DFT results

r2SCAN+U run on Co1 In1 O3 (space group P6_3mc) finished: B_0 = 185 GPa
r2SCAN+rVV10 run on In2MoO6 (space group Pbcn) finished: B_0 = 176 GPa
r²SCAN run on Fe1 O3 V1 (space group C2/m) finished: B_0 = 185 GPa
r2SCAN+U+rVV10 run on Fe9(OH)27·5H2O (space group P1) finished: B_0 = 76 GPa
r²SCAN run on GGG (gadolinium gallium garnet) finished: B_0 = 173 GPa; vs measured: bulk modulus 173.02 GPa (garnet, single crystal, 293 K, Hill average of single-crystal constants, adiabatic, ultrasonic pulse)
r²SCAN run on Co3 Pt4 Sb1 (space group I4/mmm) finished: B_0 = 195 GPa
r²SCAN run on B2 Ni2 Tc1 (space group Imm2) finished: B_0 = 288 GPa
r²SCAN run on Sc2Sn (space group P63/mmc) finished: B_0 = 75 GPa
r²SCAN run on Mo1 P2 Tc1 (space group P6_3/mmc) finished: B_0 = 231 GPa
r2SCAN+U run on Li2NiMn2AlO8 (space group C2/m) finished: B_0 = 148 GPa
r²SCAN run on B2 Mn4 Si1 (space group Cmmm) finished: B_0 = 118 GPa
r2SCAN+U run on B1 Bi1 Mn1 O4 (space group Pnma) finished: B_0 = 63 GPa
r²SCAN run on B6 N4 O3 (space group Fdd2) finished: B_0 = 88 GPa
r²SCAN run on magnesium orthosilicate (space group I-42d) finished: B_0 = 60 GPa; vs measured: Mg2SiO4 (forsterite): bulk modulus 129 GPa (298 K, adiabatic, polycrystalline average)
r2SCAN+U run on Cu2 Ni3 O5 (space group C2/m) finished: B_0 = 187 GPa
r²SCAN run on lithium metaborate (space group Pca2_1) finished: B_0 = 171 GPa